First-principles data

## single V adatom on a defect-free, free-standing h-BN monolayer, at its adsorption site
r2SCAN+rVV10 results
q_Bader(V): 0.22 e
Hirshfeld spin moment of V: 4.43 Bohr magnetons
N↑ − N↓: 5 Bohr magnetons
minimum V–N distance: 2.25 Å

## surface reaction Mo(CH3)Cl3_ads → MoCl3_ads + CH3_ads over Mo(111)
rev-vdW-DF2 results
remark: this method puts whole depositions too far uphill
ΔrE for separately adsorbed species: -0.58 eV

## amorphous phase of InGaZnO4 (270 K/ps quench), Ga atom (bonded to 5 O; to 4 O without the defect; 3.84 Å from the defect) at an O vacancy holding one H (charge -1; as H on metal; the missing O was bonded to 1 In and 2 Ga; nearest metals Ga at 1.7 Å, Ga at 1.8 Å, In at 2.5 Å, Ga at 3.4 Å and Zn at 3.4 Å)
r2SCAN results
remark: such values missed their lab check; a learned potential made the glass; metals trap two of the electrons, and in HSE06 such forms are almost never as stable as charge +1; includes a lasting rearrangement of the glass
⁷¹Ga quadrupole coupling constant (C_Q): -21.8 MHz
quadrupole asymmetry parameter η: 0.35

## a 4-layer stack of H-MoTe2 in AbA BcB AbA BcB stacking, sites lettered from the bottom, anions in capitals, doped by two symmetric gates, carriers at 300 K, atoms held fixed, steps are vacuum above minus below, each extrapolated to the plane midway between the outermost atoms
r2SCAN+rVV10 results
remark: this method missed its lab check
potential jump when doped with 3×10¹³ h⁺/cm²: -12.2 mV
potential jump when doped with 1×10¹³ h⁺/cm²: -32.7 mV
potential jump when doped with 0.3×10¹³ h⁺/cm²: -48.2 mV
potential step at zero carrier density: -51.6 mV
out-of-plane potential step at electron sheet concentration ns = 0.3×10¹³ cm⁻²: -49.9 mV
out-of-plane potential step at electron sheet concentration ns = 1×10¹³ cm⁻²: -39.8 mV

## pair of neutral Tl and Bi atoms in vacuum, most stable electronic state found within the spin-unrestricted approach
scalar-relativistic Hartree-Fock results
remark: unlike r2SCAN's
net number of unpaired electrons at 0.45 Å: 2
net number of unpaired electrons at 1 Å: 2

## amorphous In-Zn mixed oxide with a molar In-to-Zn ratio of 1:1, Zn atom (bonded to 5 O at 1.94 to 2.48 Å), pristine, quenched model 4
LAK on r2SCAN geometries results
remark: such values missed their lab check; a learned potential made the glass
⁶⁷Zn quadrupolar coupling constant C_Q: 16.0 MHz

## bare TiN(100), reaction CoCp(CO)2 → Co(CO)2* + C5H5* (CoCp(CO)2 = dicarbonyl(cyclopentadienyl)cobalt), 1.16 nm² cell, gas at 10 Pa
transition-state theory on r2SCAN+rVV10 results
remark: this method missed its lab check on sticking probabilities; a higher saddle may lie on the way; a lower path may exist; the saddle may be that of another motion
log10 of the back-reaction rate constant in s⁻¹ at 250 °C: 11.9

## amorphous phase of In-Ga-Zn-O with 1:3:2 cation stoichiometry, Zn atom (bonded to 4 O at 1.90 to 2.17 Å), pristine, quenched model 3
HSE06 on r2SCAN geometries results
remark: such values missed their lab check; a learned potential made the glass; the sign means little, as η is near 1
⁶⁷Zn quadrupolar coupling constant C_Q: -24.2 MHz

## GaP, Ga(i), charge +2, spin 1/2, about Td symmetry, nucleus: Ga with 4 P at 2.34 to 2.45 Å, 4.86 Å from the atom with the most spin, mean of 4 alike
HSE06 results
Voronoi atomic spin population ρ: 0.055 electrons
PAW-sphere s spin population of the atom: 0.012 electrons
local p-channel spin population (PAW-sphere projection): 0.042 electrons
d-orbital spin population in the atom's PAW sphere: 0.002 electrons

## gas-phase reaction YCp2(OSiMe3) → YCp2 + OSiMe3
a collision-limit estimate on r2SCAN-D4//PBE0-D3(BJ) results
remark: not checked against measurements
common logarithm of an upper bound on the high-pressure-limit rate constant in s⁻¹ at 200 °C: -39.9
common logarithm of an upper bound on the high-pressure-limit rate constant in s⁻¹ at 300 °C: -29.5
common logarithm of an upper bound on the high-pressure-limit rate constant in s⁻¹ at 400 °C: -22.2

## tetragonal rutile SnO2, tin monovacancy (V_Sn), charge state -4, free-carrier scattering neglected, defect concentration 1 × 10²⁰ cm⁻³, directionally averaged
HSE06 (partly with r2SCAN force constants) + T-matrix and Boltzmann transport results
remark: the same calculation in r2SCAN missed its lab check on dopants that give free carriers; the defect's scattering is probably a little low; the change in the bonds probably reaches beyond the atoms calculated; a lower structure may have been missed; this charge state may not be the stable one
κph at T = 200 K: 33.4 W/(m K)
κph at T = 400 K: 20.0 W/(m K)
κph at T = 600 K: 14.6 W/(m K)

## GaSb, C(Ga), charge state +1
r2SCAN + T-matrix results
remark: not checked against measurements; the defect's scattering is probably a little low; a weak resonance can come from the cell's size
frequency of resonant phonon scattering: 2.7 THz

## bare monoclinic HfO2(001) substrate, ordered monolayer of the thiol C18H38S (R-SH → RS* + H*, R = octadecyl, H* on a surface anion)
BEEF-vdW on rev-vdW-DF2 geometries results
remark: not checked against measurements; a small difference, which magnifies errors; at one density or more, includes a rearrangement of the surface
reaction energy ΔEr per molecule inserted into the monolayer (from 2.53 to 3.79 molecules/nm², negative if downhill): -1.9 eV

## amorphous phase of In-Ga-Zn-O with 4:1:1 cation stoichiometry, O atom (neighbours In at 2.10 Å (which has 4 O), Zn at 2.13 Å (5 O), In at 2.27 Å (6 O), In at 2.29 Å (4 O); 3.31 Å from the defect) at an O vacancy holding one H (charge 0; as H on metal; the missing O was bonded to 2 In, 1 Ga and 1 Zn; nearest metals Zn at 1.9 Å, In at 1.9 Å, Zn at 2.7 Å, In at 2.7 Å and In at 3.5 Å)
r2SCAN results
remark: a learned potential made the glass; it may ionize in a larger cell; this form is never the stable one in HSE06
integrated s spin density within the atom's PAW sphere: 0.007 electrons
l = 1 projected spin population in the atom's PAW augmentation sphere: 0.049 electrons

## gas-phase dissociative ionization e⁻ + NHSiMe3 → (CH3)3SiN + H⁺ + 2 e⁻, parent molecule: trimethylsilylaminyl radical
B2GP-PLYP-D3(BJ)//ωB97X-D3(BJ) results
remark: not checked against measurements
0 K thermochemical threshold energy: 17.60 eV

## gaseous BH3(NCMe), name: (acetonitrile)trihydridoboron
r2SCAN-D4//ωB97X-D3(BJ) results
remark: not checked against measurements
vertical IE: 9.96 eV
adiabatic ionization potential: 8.58 eV
adiabatic electron affinity (EA_a): 0.23 eV
vertical photodetachment energy of the anion: 1.45 eV

## Cl on S's site in free-standing monolayer WS2 (2H) under 4% biaxial tension
r2SCAN+rVV10 results
most stable charge state for EF at midgap: 1 e

## a free-standing (0001) film of 4 cation layers cut from wurtzite (P63mc) GaN, 2×2 cell, with 1 × (N³⁻ added on the positive face and N³⁻ taken off on the negative face) per 35 Å² cell
PBEsol on r2SCAN+rVV10 geometries results
remark: not checked against measurements; unsure, as the film's gap is nearly or fully closed in r2SCAN+rVV10; rough, as the bare film leaves this phase
reaction energy ΔEr for placing charges on the bare slab's two surfaces (per pair, exothermic if negative): 1.505 eV

## clean (0001) face of Al2O3 in the alpha phase, Cl atom (in Cl3Sn; bonded to Sn, and to Al of the surface; one of 3 alike) of reacted SnCl4 (split into Cl3Sn (on Al and O) and Cl (on Al)), surface coverage 0.73 nm⁻²
r2SCAN ΔSCF on r2SCAN+rVV10 geometries results
remark: its lab check passed, but had no case like this; other products may be lower; less sure, as electrons probably drifted into a level that the hole pulls down
Cl 2p3/2 core-level binding energy (CLBE, from the surface's pre-adsorption vacuum level, aligned to one measured peak): 205.76 eV

## Nb–O bond cleavage in NbO(OH)2-ONbO(OH)2 (a cluster model of Nb2O5) by OH⁻ in aqueous solution, 3 extra explicit H2O, [etchant] = 1 M, hydrolysis pathway
ωB97M-V/C-PCM//B3LYP-D4 results
remark: this method missed its lab check; includes the metal's uptake of water; the metal may hold too few waters; forms with a further bridge, which can be much lower, were left out
relative Gibbs energy of the pre-reactive complex (25 °C, separated reactants as zero): -120.1 kJ/mol
free energy barrier to Nb–O bond breaking measured from the isolated reactants at 25 °C: -49.3 kJ/mol
Gibbs energy ΔG of the post-reactive complex relative to the reactants at infinite separation (25 °C): -43.8 kJ/mol

## Al(100) + 6.3 H/nm² (adsorbed on the bare surface), A = 1.27 nm² per surface cell
r2SCAN+rVV10 results
⟨q_Bader⟩, added H, CN_Al = 2: -0.85 e
d_H-Al (avg.), added H bound to 2 Al: 1.743 Å

## one Sb atom on free-standing monolayer 1H-WS2 with two S vacancies, one in each face and as close as they can be
rev-vdW-DF2 on r2SCAN+rVV10 geometries results
remark: the same calculation in r2SCAN+rVV10 missed its lab check
energy of the transition state for crossing the sheet, with the free atom as zero: 1.82 eV
energy at the through-sheet saddle point with respect to an adatom on the defect-free sheet: 2.11 eV

## SnAgLi2 (F-43m)
r2SCAN + Boltzmann transport with electron-phonon scattering results
remark: this method missed its lab check on Hall coefficients for a constant mean free path
295 K ordinary Hall coeff. (low field, − for electrons, + for holes): 2.51 ×10⁻¹⁰ m³/C
lattice-scattering-limited Hall mobility at 295 K: 28 cm² V⁻¹ s⁻¹

## diamond cubic Si (Fd-3m), B on Si's site next to interstitial Fe, charge +1, spin 2, about Cs symmetry, nucleus: Si with 4 Si at 2.37 to 2.45 Å and 1 Fe at 2.49 Å, 2.49 Å from the atom with the most spin
r2SCAN on HSE06 geometries results
Voronoi atomic spin population ρ: 0.074 electrons

## O3 on Cl-precovered Rh(111) (6.0 Cl/nm²), lateral cell area: 1.01 nm²
optB88-vdW//rev-vdW-DF2 results
remark: the same calculation in rev-vdW-DF2 missed its lab check on clean surfaces; an adsorbed state may be short-lived; it may split as it lands
adsorbate binding energy (negative = attractive): -2.31 eV

## silanol-terminated SiO2(101) in the α-cristobalite structure, αOH = 4.9 OH/nm² (single silanols only), reaction O-H* + AlMe3 → O-AlMe2* + CH4 (first ligand exchange), lateral cell area of 1.63 nm²
r2SCAN+rVV10 results
Bader net atomic charge on the reacting O atom, transition state: -1.57 e
Bader net atomic charge on the reacting H atom, transition state: 0.54 e
Bader net atomic charge on the reacting Al atom, transition state: 2.43 e
Bader net atomic charge on the reacting C atom, transition state: -0.68 e

## thermal ALD cycle Ru(dmbd)(CO)3 / purge / O2 / purge for Ru on Ru(0001), doses: 10 Pa for 2 s then 100 Pa for 10 s, with 5 s purges, dmbd: 2,3-dimethylbutadiene
a mean-field microkinetic model on optB88-vdW//rev-vdW-DF2 (worse than guessing on published processes) results
remark: this model missed its lab check; the model has no sink for the precursor's carbon, so any that stays limits growth; self-limited growth
net Ru deposition per ALD cycle at 300 °C: 3.4 atoms/nm²
net Ru deposition per ALD cycle at 400 °C: 3.7 atoms/nm²

## a free-standing (010) film of 6 cation layers cut from monoclinic (P21/c) Hf0.5Zr0.5O2, Hf and Zr in alternate planes, at +1.5% biaxial strain, bare
one-shot HSE06 on r2SCAN+rVV10 orbitals and geometries results
remark: not checked against measurements; the k-mesh can miss a band edge
χ (bulk CBM, two-surface average): 3.40 eV

## a 4-layer stack of BN in Ab Ca Ab Bc stacking, sites lettered from the bottom, anions in capitals
r2SCAN+rVV10 results
remark: not checked against measurements
electrostatic potential offset of layer 2 relative to layer 1 (averaged over each layer's atoms, layers labelled from the bottom): -90.4 mV
charge transfer (CT) in electrons from lower layer 1 to upper layer 2: 2.98 ×10¹² cm⁻²
electrostatic potential offset of layer 3 relative to layer 2 (averaged over each layer's atoms, layers labelled from the bottom): 119.8 mV
charge transfer (CT) in electrons from lower layer 2 to upper layer 3: -3.23 ×10¹² cm⁻²
electrostatic potential offset of layer 4 relative to layer 3 (averaged over each layer's atoms, layers labelled from the bottom): 94.0 mV
charge transfer (CT) in electrons from lower layer 3 to upper layer 4: -2.94 ×10¹² cm⁻²

## HfO2 (Pca2₁) doped with Sn at 12.5% of the cation sublattice, σ = 0, Hf28Sn4O64 SQS (one configuration), monodomain, direction 1 = longest axis, direction 3 = +P defined from the fluorite structure
r2SCAN+rVV10 results
remark: not checked against measurements
piezoelectric modulus d33: -3.2 pm/V
piezoelectric modulus d31: -6.6 pm/V
piezoelectric modulus d32: -1.1 pm/V
piezoelectric modulus d15: -4.5 pm/V
piezoelectric modulus d24: 4.4 pm/V
thin-film piezoelectric coefficient d33,f along c, substrate-clamped: -4.93 pm/V

## the gas-phase dissociative ionization e⁻ + IrCp(CO)(PMe3) → Ir(CO)(PMe3) + Cp⁺ + 2 e⁻
ωB97M-V//ωB97X-D3(BJ) results
remark: not checked against measurements
0 K thermochemical threshold energy: 12.27 eV

## excess In atom in non-crystalline Ru50Ta50, initially placed in the largest voids and relaxed, averaged over sites
RPBE on r2SCAN geometries results
remark: not checked against measurements; a learned potential made the glass
E_sol vs. bulk In: 1.11 eV